Computed values

* hexagonal intermetallic WAl5 (space group P6322), Nb at the W position, 1/6 substitution: r2SCAN DOS near EF (about ±0.4 eV) 0.173 states/eV per atom
* orthorhombic Zr2CoNi3Ge3 (zirconium cobalt nickel germanide) (space group Amm2): MGGAC DOS near EF (about ±0.4 eV) 0.623 states/eV per atom
* triclinic Hf5Ta2C7 (hafnium tantalum carbide) (space group P-1), neutral C monovacancy (next to 3 Hf and 3 Ta), supercell of 28 atoms: r2SCAN DOS near EF (about ±0.4 eV) 0.205 states/eV per atom
* rhombohedral intermetallic BaCa2Mg2In2 (space group R-3m): HSE06 DOS near EF (about ±0.4 eV) 0.390 states/eV per atom
* spinel cadmium indium selenide (space group Fd-3m), neutral Cd on the In site, supercell of 28 atoms: PBEsol DOS near EF (about ±0.4 eV) 0.424 states/eV per atom
* PdGe3P2 (space group P1): WC DOS near EF (about ±0.4 eV) 0.176 states/eV per atom
* monoclinic La3Pt2Si4 (lanthanum platinum silicide) (space group C2/m), neutral La on the Pt site, supercell of 27 atoms: PBEsol DOS near EF (about ±0.4 eV) 0.570 states/eV per atom
* orthorhombic intermetallic Hf2ZrTi3Sn3 (space group Amm2): HSE06 DOS near EF (about ±0.4 eV) 0.471 states/eV per atom
* trigonal intermetallic Sr3Mg2Au4Ga2 (space group P-3m1), neutral Sr monovacancy (next to 6 Au, 3 Ga and 3 Mg), supercell of 44 atoms: r2SCAN DOS near EF (about ±0.4 eV) 0.473 states/eV per atom
* tetragonal intermetallic Pt9CuIn2 (space group P4/mmm): PBEsol DOS near EF (about ±0.4 eV) 0.818 states/eV per atom
* cubic AuCuSi (gold copper silicide) (space group F-43m): HSE06 (remark: doubtful) DOS near EF (about ±0.4 eV) 0.335 states/eV per atom
* hexagonal Yb2Ni12P7 (ytterbium nickel phosphide) (space group P-6), Se at the P position (3-fold site), 1/14 substitution: HSE06 (remark: doubtful: the average over energy may be far from the value at the Fermi level itself, and can even change the other way) DOS near EF (about ±0.4 eV) 0.418 states/eV per atom
* monoclinic Ta11TiAl3C9 (tantalum titanium aluminum carbide) (space group Cm), long dopant–dopant distance: MS-B86bl DOS near EF (about ±0.4 eV) 0.274 states/eV per atom
* orthorhombic ordered V3Te0.5Se1.5 (space group Amm2): r2SCAN+D3(BJ) DOS near EF (about ±0.4 eV) 0.727 states/eV per atom, enthalpy of mixing ΔH_mix from the I4/mmm end members V3Te2 and V3Se2 7.420 meV atom⁻¹
* rhombohedral intermetallic SrPdZnGa (space group R3m), neutral Pd on the Ga site, supercell of 32 atoms: r2SCAN+SOC DOS near EF (about ±0.4 eV) 0.436 states/eV per atom
* monoclinic Ir3PtGe4 (iridium platinum germanide) (space group Pm), neutral Pt monovacancy, supercell of 32 atoms: vdW-DF-C09 DOS near EF (about ±0.4 eV) 0.363 states/eV per atom